First-principles data

monoclinic hafnium(IV) oxide, interstitial H atom complexed with an interstitial H atom (H_{i}–H_{i}), total spin moment of 1 μB in the +1 charge state and 0 μB in the 0 charge state, with a metastable structure in the +1 charge state by DD-r2SCAN (remark: one charge is never the lowest (negative U); the host also self-traps holes; such values missed their lab check) → vertical excitation energy from the VBM to the defect level, initial charge state +1 6.51 eV